crystal & symmetry & system & functional & remark & CBM depth below vacuum [eV] & experimental value \\
\hline
In$_{3}$GaS$_{4}$ & Cm, no. 8 & nanosheet, 1-layer-thick film & PBE+D3(BJ) & doubtful & 4.58 & - \\
LiSbO3 & R-3 & (11-20) surface, 7.8 Å film & HSE06 & - & 4.73 & - \\
4H-CdI$_{2}$ & P6$_{3}$mc, no. 186 & nanosheet, 2L & LDA & - & 4.15 & - \\
tetragonal GeO$_{2}$ & - & (1 1 0) facet, thickness t = 15.6 Å & r2SCAN & - & 5.95 & - \\
SnGeBi4Te8 & C2/m & sheet, 2 layers & r2SCAN & - & 4.23 & - \\
In$_{2}$GaAs$_{2}$Sb & Imm2, no. 44 & (0 1 0) facet, thickness t = 19.6 Å & PBEsol+D3(BJ) & - & 4.23 & - \\
As$_{2}$Se$_{3}$ & C2/m, no. 12 & nanosheet, 1-layer-thick film & PBE+D3(BJ) & - & 4.33 & - \\
WSSe & R3m, no. 160 & nanosheet, 2L & RPBE & doubtful & 3.15 & - \\
B3 ZnO & - & (1 1 0) facet, thickness t = 8.2 Å & PBE+D3(BJ)+U & - & 4.59 & ZnO (P63mc): electron affinity = 4.35 eV (approximate) \\
Sr$_{2}$ZrTiO$_{6}$ & I4/m, no. 87 & (1 0 0) facet, thickness t = 11.2 Å & LDA & - & 3.51 & - \\
ZrOSe & P213 & (001) surface, 11.6 Å film & PBEsol & - & 3.08 & - \\
ScAlP$_{2}$ & P3m1, no. 156 & (11$\bar{2}$0) facet, thickness t = 6.0 Å & PBEsol & - & 3.83 & - \\